SrMgO2(0 0 1) [Pnma], top layer O, then SrMg
functional: r2SCAN meta-GGA
surface energy γ: 1.25 J/m²

Sr3MgRh3(0 0 1) [Cmcm], top layer a half-occupied layer of SrRh, then Sr
functional: r2SCAN meta-GGA
surface energy γ: 1.00 J/m²

Sc2GeS4(0 0 1) [Pnma], top layer Ge, then S and S
functional: r2SCAN meta-GGA
surface energy γ: 0.43 J/m²

SiTe3(0 0 1) [Pnma], top layer 2 Te (out of SiTe3), then SiTe (out of SiTe3) and SiTe3
functional: r²SCAN+rVV10
surface energy γ: 0.39 J/m²

YMoN3(1 1 0) [C2/c], top layer a half-occupied layer of N, then Y
functional: r2SCAN meta-GGA
surface energy γ: 1.08 J/m²

Ba4InNbO8(0 1 0) [Cmmm], top layer O, then Ba2O
functional: r2SCAN meta-GGA
surface energy γ: 0.58 J/m²

HfSe3 [P21/m], (001) surface, ending in 2 Se over Hf
functional: r²SCAN+rVV10
surface energy γ: 0.17 J/m²

BaAuP [P63/mmc], (0001) surface, ending in half a plane of Ba over AuP
functional: r²SCAN+rVV10
surface energy γ: 1.07 J/m²

Ca2Pt6B(1 1 1) [Fm-3m], top layer CaPt3, then B
functional: r2SCAN meta-GGA
surface energy γ: 1.47 J/m²

In2Nb3F9(1 1 0) [C2/m], top layer InF, then F
functional: r2SCAN meta-GGA
surface energy γ: 0.13 J/m²

Zn2BeO3(0 1 0) [Imm2], top layer Zn, then O
functional: r2SCAN meta-GGA
surface energy γ: 1.41 J/m²

ZnFeIrO6(0001) [P-31c], top layer a half-occupied layer of Zn, then 3 O
functional: r2SCAN meta-GGA
surface energy γ: 0.65 J/m²

BeP2(1 1 0) [C2/c], top layer 2 P, then BeP
functional: r2SCAN meta-GGA
surface energy γ: 1.11 J/m²

Ba [Im-3m], (110) surface, ending in Ba over Ba
functional: r2SCAN meta-GGA
surface energy γ: 0.34 J/m²

LaCoZn2(0 1 0) [Cmcm], top layer La, then 2 Zn
functional: r2SCAN meta-GGA
surface energy γ: 0.96 J/m²

β-GeSe2(0 0 1), top layer 3 Se, then 2 Se
functional: r²SCAN+rVV10
surface energy γ: 0.11 J/m²

Ca2FeSbO6 [P21/c], (10-1) surface, ending in 2 O over O
functional: r²SCAN+U
surface energy γ: 1.39 J/m²

CaAuAl(1 0 0) [Pnma], top layer Ca, then Al
functional: r2SCAN meta-GGA
surface energy γ: 1.08 J/m²

NaLi3BaB6O12 [R-3], (10-11) surface, ending in O over Li, B, O, O and 2 O
functional: r2SCAN meta-GGA
surface energy γ: 0.84 J/m²

Bi2InS4(1 0 0) [Pbam], top layer S, then S and Bi
functional: r2SCAN meta-GGA
surface energy γ: 0.28 J/m²

alpha-BaZn2As2(0 0 1), top layer As, then Zn
functional: r2SCAN meta-GGA
surface energy γ: 0.71 J/m²

Ba2GeSe4(0 0 1) [P21/m], top layer Ba, then Se
functional: r²SCAN+rVV10
surface energy γ: 0.47 J/m²

K2MnS2(1 3 0) [Ibam], top layer K, then a half-occupied layer of S and KS
functional: r²SCAN+rVV10
surface energy γ: 0.40 J/m²

SnC2O4(1 1 -1) [C2/c], top layer SnO, then O
functional: r²SCAN+rVV10
surface energy γ: 0.19 J/m²